{"formula": "N₂TaZr₃", "sg": "Cmcm, orthorhombic", "xc": "r²SCAN", "magnetization M [μB/atom]": 0.00}
{"formula": "wurtzite BeSe", "sg": "P63mc", "xc": "r²SCAN", "elastic shear modulus [GPa]": 56, "tensile modulus [GPa]": 136}
{"formula": "As₄Fe", "sg": "C2/m, monoclinic", "case": "temperature: 300", "xc": "HSE", "lattice thermal conductivity along the c axis at room temperature (BTE, HSE06) [W/m-K]": 23.83}
{"formula": "O₈SnV₃", "sg": "P1, triclinic", "case": "temperature: 300, mass of: Sn, mass: 50.9", "xc": "Boltzmann equation in the hybrid HSE06, with Sn's mass set to 50.9", "remark": "without scattering by spins", "lattice thermal conductivity along the b axis at room temperature from the Boltzmann transport equation in HSE06 with the atomic mass of one element changed [W/m-K]": 12.20, "c-axis κ_L at room temperature (HSE06, phonon BTE, one element's mass modified) [W/m-K]": 8.91}
{"formula": "GaS₃Sc₄", "sg": "C2/m, monoclinic", "xc": "r²SCAN", "minimum over directions of the r2SCAN phonon-limited resistivity ρ at room temperature [uOhm cm]": 30.60, "ratio of the largest to the smallest principal resistivity calculated with r2SCAN": 1.30, "phonon-limited resistivity at 77 K from the Ziman formula (r2SCAN) [uOhm cm]": 3.88, "temperature coefficient of resistivity (TCR) due to electron-phonon scattering at room temperature [% per K]": 0.387, "Drude relaxation time at room temperature (r2SCAN) [fs]": 11.2, "intraband plasma energy at the r2SCAN level [eV]": 3.51}
{"formula": "WMo2", "sg": "Fmmm", "case": "(001) surface", "xc": "r²SCAN", "surface energy [J m-2]": 3.06}
{"formula": "rhombohedral Co₁₇Y₂(0001) surface", "xc": "r²SCAN", "surface energy [J m-2]": 2.24}
{"formula": "CoGaMn", "sg": "P4/mmm, tetragonal", "xc": "r²SCAN", "volume [Å³/atom]": 12.7}
{"formula": "GaO₃Sc", "sg": "Pnma, orthorhombic", "xc": "r²SCAN", "formation energy from the elements [eV atom⁻¹]": -2.92}
{"formula": "Cl₂Ga", "sg": "Pnna, orthorhombic", "xc": "phonons at Γ and the response to a field (r2SCAN+rVV10)", "static dielectric constant ε_s (AMSET input)": 17.7, "effective polar phonon frequency in energy units [meV]": 16}
{"formula": "cinnabar-type HgSe(10-10) surface", "sg": "P3₂21, trigonal", "xc": "r²SCAN", "VBM depth below vacuum [eV]": 5.77, "experiment": "HgSe (F-43m): ionisation energy = 5.8 eV (photoelectric threshold)"}
{"formula": "Dy₃Ga₅O₁₂ garnet(100) surface", "xc": "r²SCAN", "remark": "may be polar", "surface energy [J m-2]": 1.73}
{"formula": "AsPt", "sg": "P6₃/mmc, hexagonal", "xc": "r²SCAN", "calculated density [g/cm^3]": 12.61, "formation energy with respect to competing phases [meV per atom]": 192, "cohesion energy [eV atom⁻¹]": 4.53, "DOS(E_F) [per eV per atom]": 0.48}
{"formula": "GeS₂", "sg": "Ibam, orthorhombic", "case": "temperature: 300, mass of: S, mass: 204.2", "xc": "Boltzmann equation in r2SCAN+rVV10, with S's mass set to 204.2", "wave-like tunneling fraction of the lattice thermal conductivity at room temperature from the Boltzmann transport equation in r2SCAN with the mass of one element altered [%]": 3.63, "four-phonon contribution to the total scattering rate of heat-carrying phonons at room temperature with one element's mass modified (BTE, r2SCAN) [%]": 21.4, "mean free path above which phonons carry half of the heat at room temperature (Boltzmann transport equation, r²SCAN, altered mass for one element) [nm]": 21.9, "r2SCAN phonon thermal conductivity in the a direction at room temperature from Boltzmann transport theory with one element's mass artificially altered [W/m-K]": 0.39, "r2SCAN lattice thermal conductivity κ_lat in the b direction at room temperature from the Boltzmann transport equation with one element's mass altered [W/m-K]": 0.49, "κ_ph ∥ c (300 K, phonon BTE, DFT-r2SCAN, modified mass for one element) [W/m-K]": 10.61}
{"formula": "TaTe₆Zr₂", "sg": "C2/m, monoclinic", "xc": "vdW-DF3-opt2", "formation energy from the elements [eV atom⁻¹]": -0.69}
{"formula": "CrGeNb(11-21) surface", "sg": "P-62m, hexagonal", "case": "no spin", "xc": "GGA-PBEsol", "surface energy [J m-2]": 2.32}